1. Mg$_{2}$InPN$_{4}$ [No. 31], Pr at the In position: r²SCAN with HSE06 band edges number of unpaired electrons outside 4f shells in charge state +1 1, number of unpaired electrons outside 4f shells in charge state 0 0.00
2. LiZn(CO3)(OH) [Pmn21], substitutional erbium impurity at the lithium site (Er_{Li}): r²SCAN with HSE06 band edges (remark: further charges may be stable) number of unpaired electrons outside 4f shells in charge state +2 0.00, number of unpaired electrons outside 4f shells in charge state +1 1, number of unpaired electrons outside 4f shells in charge state 0 0.00